First-principles data

Compound, Case, Functional, Remark, E_vac − E_CBM [eV]
GeSSe, "sheet, on the lattice of SnSSe", PBE+SOC, -, 5.89
MoSSe, 2D sheet, DFT-PBEsol, -, 3.90
V2MoO8, "2D sheet, +0.5% uniaxial strain along the shortest lattice vector", DFT-PBE, doubtful, 7.16
CdZnCl4, 2D sheet, DFT (r2SCAN), -, 3.64
GeS, "2D sheet, +2.4% equibiaxial in-plane strain", PBE0@PBE, -, 2.69
CdBr2, sheet, DFT-PBEsol, -, 3.85
SbGaSe2Te, "2D sheet, +0.5% equibiaxial in-plane strain", DFT (LDA), doubtful, 4.60
Ga2SeS, "sheet, +2% biaxial strain in its plane", DFT-PBE, -, 4.27
NiClI, "sheet, +1.2% biaxial strain in its plane", DFT-PBE, doubtful, 4.47
CdO, "2D sheet, lattice fixed to that of SnO", DFT-PBE, -, 4.88
TiS2, 2D sheet, DFT (r2SCAN), -, 5.79
Hf2Se3Te, "2D sheet, +2.4% equibiaxial in-plane strain", PBE+SOC, -, 4.85
NiBr2, 2D sheet, PW91+U, -, 4.50
ScTeCl, "2D sheet, -2% uniaxial strain along the shortest lattice vector", DFT-PBEsol, -, 4.96
SnGeSSe3, 2D sheet, DFT-PBEsol, doubtful, 5.64
HSnPO3, "2D sheet, εyy = +2.25%, other strain components zero, y in-plane and ⊥ shortest lattice vector", DFT-PBEsol, -, 2.04